Na3ZnB5O10 (space group P21/c)
functional: r²SCAN
electronic band gap at the r2SCAN level without SOC: 4.98 eV

Ag2W2O7 (space group C2/m)
functional: r²SCAN
electronic band gap at the r2SCAN level without SOC: 2.16 eV

orthorhombic ScCuSrTe3 (space group Cmcm, #63)
functional: r²SCAN
electronic band gap at the r2SCAN level without SOC: 0.48 eV

monoclinic Mo6ZrRb8O24 (space group C2/m, #12)
functional: r²SCAN
electronic band gap at the r2SCAN level without SOC: 4.39 eV

tetragonal potassium gallium hydride (space group P42/nmc, #137)
functional: r²SCAN
electronic band gap at the r2SCAN level without SOC: 4.97 eV

hexagonal Sr3Ba3As2P4 (space group P-62m, #189)
functional: r²SCAN
electronic band gap at the r2SCAN level without SOC: 0.70 eV

orthorhombic tin(II) chloride phosphate (space group Ama2, #40)
functional: r²SCAN
electronic band gap at the r2SCAN level without SOC: 2.99 eV

BiO(NO3) (space group Aem2)
functional: r²SCAN
electronic band gap at the r2SCAN level without SOC: 3.36 eV

monoclinic Ce2Te7O17Cl2 (space group P2/c, #13)
functional: r²SCAN
electronic band gap at the r2SCAN level without SOC: 1.54 eV

BaSrBiSbO6 (space group R3)
functional: r²SCAN
electronic band gap at the r2SCAN level without SOC: 2.55 eV

triclinic AgTe2F9 (space group P-1, #2)
functional: r²SCAN
electronic band gap at the r2SCAN level without SOC: 4.13 eV

ullmannite-type IrSbSe (space group P213, #198)
functional: r²SCAN
electronic band gap at the r2SCAN level without SOC: 1.48 eV